Calculated properties

We ran r2SCAN on an O atom (bonded to 2 In and 2 Zn; 3.09 Å from the defect) at an O vacancy (charge 0; the missing O was bonded to 2 In and 1 Ga; nearest metals Ga at 1.5 Å, In at 1.8 Å, In at 2.4 Å, Zn at 3.2 Å and Zn at 3.2 Å) in amorphous InGaZnO4 quenched at 3 K/ps (remark: such values missed their lab check; a learned potential made the glass) and found that its ¹⁷O QCC (C_Q) is 2.52 MHz and its η_Q is 0.17.